Calculated properties

Within PET-OMat-S (machine-learned potential), Ruddlesden–Popper potassium tetrafluoronickelate(II) (-1.2% biaxial strain in the (001) plane) is found to have an energy relative to the unstrained cell of 1.454 meV/atom and a mean in-plane stress, positive in tension of -1.280 GPa.